First-principles data

According to transition-state theory on optB88-vdW//r²SCAN+rVV10, bis(cyclopentadienyl)ruthenium adsorbed on TiN(111), with a full layer of NH in the places of the next N (0.93 nm² cell, gas at 10 Pa) (remark: not checked against measurements) has a log10 of the equilibrium fractional coverage by the intact molecule at 250 °C, ignoring reactions of -6.6.
According to transition-state theory on ωB97M-V//r²SCAN+rVV10, H2 adsorbed on amorphous Ta₂O₅ with 4.7 OH nm⁻² after the reaction O-H* + MoO₂Br₂ → O-MoO₂Br* + HBr (1.27 nm² surface unit cell, gas-phase pressure of 10 Pa) (remark: not checked against measurements; one patch of a glass that a learned potential made; the precursor's own reaction is doubtful; the reference surface relaxed to a lower form; the slab has a lower form) has a log10 of the equilibrium fractional coverage by the intact molecule at 250 °C, ignoring reactions of -6.9.
At the transition-state theory on rev-vdW-DF2//r²SCAN+rVV10 level, bis(acetylacetonato)dicarbonylruthenium adsorbed on bare Cu(111) (1.48 nm² cell, gas at 10 Pa) (remark: this method missed its lab check on desorption; the adsorbed molecule has a nearly broken bond) shows a log10 of the equilibrium fractional coverage by the intact molecule at 250 °C, ignoring reactions of -3.8.
According to transition-state theory on optB88-vdW//r²SCAN+rVV10, MoCl5 adsorbed on a full inhibitor layer of octylphosphonic acid (bound by OctPO3H2 → OctPO3H2*; 4.5 per nm²), less one molecule per cell, on amorphous Al₂O₃ with 7.2 OH/nm² (1.11 nm² surface unit cell, gas-phase pressure of 10 Pa) (remark: not checked against measurements; one patch of a glass that a learned potential made; the reference layer relaxed to a lower form; the slab has a lower form; with estimated vibrations) has a log10 of the equilibrium fractional coverage by the intact molecule at 400 °C, ignoring reactions of -4.0.